{"formula": "wurtzite-derived Zn3MoN4", "xc": "MPB, on r2SCAN with the gap of HSE06", "minimum pitch between two waveguides at 532 nm [nm]": 508}
{"formula": "BeCdSi2Sb4", "sg": "I-4", "case": "(100) facet", "xc": "r2SCAN", "surface energy [J/m2]": 0.51}
{"formula": "LuMoO4", "sg": "P2/c", "xc": "r2SCAN", "total magnetic moment per atom [μB per atom]": 0.00}
{"formula": "Cu2SiTe2Se", "sg": "Imm2", "xc": "Meep, on r2SCAN+rVV10", "365 nm extinction ratio as a wire-grid polarizer [dB]": 27.5, "transmission of the wire grid at 365 nm [%]": 66}
{"formula": "hexacyanocobaltic acid", "sg": "P-31m", "xc": "r2SCAN+rVV10", "atomic volume [Å^3/atom]": 12.2}
{"formula": "Sr2Mg3H10", "sg": "C2/m", "xc": "r2SCAN with independent particles and HSE06's gap, at long wavelengths", "static birefringence Δn (IPA)": 0.016, "static refractive index in the independent-particle approximation": 1.94}
{"formula": "3R-zirconium dichloride", "sg": "R3m", "xc": "HSE06+D3", "calculated minimum direct energy gap [eV]": 2.09, "calculated energy gap including spin-orbit interaction [eV]": 1.35, "ρ_calc [g/cm^3]": 4.41, "energy relative to competing phases [meV atom⁻¹]": -111}
{"formula": "trinickel diarsenide", "sg": "P-4m2", "xc": "r2SCAN", "atomic volume [Å^3/atom]": 13.7}
{"formula": "Ta4InC2", "sg": "Cmcm", "xc": "Eliashberg theory (on r2SCAN's linear response, with PBEsol's spin-orbit correction)", "ξ0 (clean limit, r2SCAN + any SOC correction) [nm]": 187, "r2SCAN λ⟨ω²⟩ with spin-orbit correction where applied [meV²]": 444, "r2SCAN logarithmically averaged phonon energy ħω_log, with the spin-orbit coupling correction if any [meV]": 15.6}
{"formula": "Zr4CN3", "sg": "R-3m", "xc": "isotropic Eliashberg theory in r2SCAN", "superconducting critical temperature Tc (isotropic Migdal–Eliashberg, r2SCAN) [K]": 7.8}
{"formula": "ZrTaC2", "sg": "P4/mmm", "xc": "linear response in r2SCAN", "dimensionless e-ph coupling constant": 0.69}
{"formula": "LaCoGe", "sg": "P4/nmm", "xc": "r2SCAN", "ρ_calc [g/cm^3]": 7.07, "energy relative to competing phases [meV atom⁻¹]": 39, "crystal binding energy relative to isolated atoms [eV/atom]": 4.78, "electronic DOS g(EF) [per eV per atom]": 0.43}
{"formula": "Sc3Ge", "sg": "Pm-3m", "xc": "r2SCAN", "shear modulus μ [GPa]": 49, "Young's modulus E [GPa]": 119}
{"formula": "Ga4SnSb2Te", "sg": "I-4", "xc": "r2SCAN+rVV10", "enthalpy of formation [eV/atom]": -0.18}
{"formula": "Cu3In2GaSe6", "sg": "C2", "xc": "r2SCAN+rVV10", "total magnetic moment per atom [μB per atom]": 0.00}
{"formula": "Ta6Mo", "sg": "C2/m", "case": "(112) facet", "xc": "r2SCAN", "surface energy [J/m2]": 2.65}
{"formula": "Ti6In2O", "sg": "C2/m", "xc": "PBEsol", "ρ_calc [g/cm^3]": 6.26, "energy relative to competing phases [meV atom⁻¹]": -31, "electronic DOS g(EF) [per eV per atom]": 1.00}
{"formula": "NaSr3NbO6", "sg": "R-3c", "case": "(10-11) facet", "xc": "r2SCAN+rVV10", "remark": "may be polar", "surface energy [J/m2]": 1.31}
{"formula": "Ag2CdSiTe2Se2", "sg": "C2", "case": "(100) facet", "xc": "r2SCAN+rVV10", "surface energy [J/m2]": 0.34}
{"formula": "LaSc3S6", "sg": "P21/m", "case": "(10-1) surface", "xc": "r2SCAN+rVV10", "surface energy [J/m2]": 0.91}
{"formula": "eta-Hf3N2", "sg": "R-3m", "xc": "r2SCAN", "calculated E_gap [eV]": 0.00}
{"formula": "Th7Te12", "sg": "P-6", "xc": "r2SCAN+rVV10", "remark": "the magnetic order is undecided", "total magnetic moment per atom [μB per atom]": 0.01}
{"formula": "HfNbInC", "sg": "P63mc", "case": "spin-orbit: if heavy", "xc": "the bands' velocities (r2SCAN, with PBEsol's spin-orbit correction)", "Drude plasma energy at the r2SCAN level, with any correction for the spin-orbit interaction [eV]": 2.90}
{"formula": "CdGa4P4S", "sg": "R3m", "xc": "the Bethe-Salpeter equation for an X-ray absorption spectrum (on r2SCAN's bands)", "remark": "at one of P's 4 sites", "BSE absorption cross-section at the first P K-edge peak [Mb]": 0.33}